We ran PBEsol on SC16 GaAs (Pa-3, cubic) (remark: doubtful: it includes the strain energy of another functional's geometry) and found that its formation energy is -0.19 eV/atom. When GaAs (cubic, F-43m) is measured, the formation enthalpy is -72 kJ/mol, or -0.373 eV/atom.